First-principles data

Calculations on a Sb(Si)-Te(Si) pair in diamond cubic elemental silicon (charge 0, spin 1/2, about C3v symmetry, nucleus: Te with 3 Si at 2.56 to 2.57 Å and 1 Sb at 3.25 Å, part of the defect, 2.56 Å from the atom with the most spin) with r2SCAN on HSE06 geometries (remark: the cell is far too small for this state; the isotropic part lacks core polarization; in a test radical the isotropic part was over 25% off the all-electron value) yield an isotropic ¹²⁵Te hyperfine coupling a of -1854 MHz and an axial ¹²⁵Te hyperfine coupling b (A∥ = a + 2b) of -49.8 MHz. Calculations on an O(As)-Te(As) pair in cubic gallium monoarsenide (charge +1, spin 1/2, about C1 symmetry, nucleus: Te with 4 Ga at 2.67 to 2.74 Å, part of the defect, 4.58 Å from the atom with the most spin) with DD-PBE0 on HSE06 geometries (remark: this charge is never the stable one; the isotropic part lacks core polarization) yield an isotropic ¹²⁵Te hyperfine coupling a of -1.83 MHz and an axial ¹²⁵Te hyperfine coupling b (A∥ = a + 2b) of -10.0 MHz.